{"compound": "Cs2PdF4", "space_group": "P4/mmm", "system": "Ba substituting for Cs, 1 in 8", "method": "PBEsol", "ΔE_sub [eV]": -2.05}
{"compound": "LiNbO3-type ZnGeO3", "space_group": "R3c", "system": "As substituting for Ge, 1 in 8", "method": "MACE-MPA-0+D3(BJ) (machine-learned potential)", "ΔE_sub [eV]": 1.84}
{"compound": "Mo1 V5", "space_group": "P3̄m1", "system": "Hf incorporated on the vanadium sublattice (site 1 of 3), 1 of 30 replaced", "method": "r2SCAN", "ΔE_sub [eV]": 1.01}
{"compound": "zircon-type ZrSiO₄", "system": "As incorporated on the Si sublattice, 1 of 6 replaced", "method": "r2SCAN", "ΔE_sub [eV]": 7.64}
{"compound": "Zr3O", "space_group": "P6322", "system": "Sc substituting for Zr, 1 in 18", "method": "r2SCAN", "ΔE_sub [eV]": -0.14}
{"compound": "In9 Rh2", "space_group": "P2₁/c", "system": "Co incorporated on the Rh sublattice, 1 of 8 replaced", "method": "r2SCAN", "ΔE_sub [eV]": 1.73}
{"compound": "P1 Pt3 Sr4", "space_group": "Pmm2", "system": "Hf incorporated on the Sr sublattice (next to 4 P and 3 Pt), 1 of 16 replaced", "method": "HSE06", "remark": "doubtful: it includes the strain energy of another functional's geometry", "ΔE_sub [eV]": 0.96}
{"compound": "Ca3 Ni2 Sb4 Zn2", "space_group": "P3̄m1", "system": "Cu incorporated on the Zn sublattice, 1 of 6 replaced", "method": "r2SCAN+SOC", "remark": "doubtful: it includes the strain energy of another functional's geometry", "ΔE_sub [eV]": 0.53}